Al5SbPAs3 (Cm, #8) | DFT-r2SCAN (remark: doubtful: it includes the strain energy of another functional's geometry) | formation energy per atom -0.55 eV atom⁻¹
(110) ordered Mg0.6Zn0.4O surface (I4/mmm, #139), 8.5 Å film | MACE-MPA-0 (machine-learned potential) | specific surface energy 0.69 J/m2
MoSSe (C2/m, #12), nanosheet, 1 layer | SevenNet-0+D3(BJ) (machine-learned potential) | cleavage energy E_cl 0.48 J/m2
SiGe (Cm), neutral Cu interstitial, 30-atom cell | GFN1-xTB (tight binding) | calculated E_gap (HOMO-LUMO) 0.000 eV
(11-20) ordered Ba0.5Ca0.5F2 surface (R-3m, #166), 8.3 Å film | PBE0@PBE | EA 0.46 eV
Fe8Co4Ni3Pd (Pmm2, #25) | EAM (force field) | Debye temperature from elastic constants 332.4 K
ordered Ga0.25Al0.75As (Pm, #6), neutral vacant aluminum site (site 3 of 6), 32-atom cell, from the pure elements | DFT-r2SCAN (remark: doubtful: it includes the strain energy of another functional's geometry) | E_f 4.36 eV
(110) AgCu surface (P4/nmm, #129), 4.0 Å film | DFT-PBEsol | specific surface energy 1.36 J/m2
TiRhCl6 (C2, #5), nanosheet, 1 layer | PBE+D3(BJ) (remark: doubtful: the cell's symmetry or starting geometry may have kept it from a lower structure) | cleavage energy E_cl 0.23 J/m2
Ni3Cu3Al2 (P-4m2), neutral Cu vacancy (next to 4 Al, 2 Cu and 6 Ni), 32-atom cell, from the pure elements | PET-OMat-S (machine-learned potential) | E_f 1.24 eV
(11-20) ordered Mg0.5Cd0.5Te surface (P3m1, #156), 7.0 Å film | DFT-PBE | ionization potential (IP) 5.63 eV
In5AlP6 (P-4m2), Te substituting for P (site 2 of 3), 1 in 12 | PBE+D3(BJ) | calculated largest eigenvalue gap in the neighborhood of the Fermi level 0.494 eV | calculated E_gap (HOMO-LUMO) 0.000 eV
(10-10) V2C surface (P-3m1, #164), 7.5 Å film | DFT-PBE | density of states within about 0.2 eV of the Fermi energy 0.996 states/eV per atom
HfTaCN (R3m, #160), neutral vacant nitrogen site, 28-atom cell | DFT-r2SCAN | density of states within about 0.4 eV of the Fermi energy 0.312 states/eV per atom
HfZrVTiO8 (Pm) | DFT-PBEsol | formation energy per atom -3.06 eV atom⁻¹
(110) CoRuAl2 surface (P4/mmm, #123), 10.3 Å film | DFT-r2SCAN | work function Φ 4.80 eV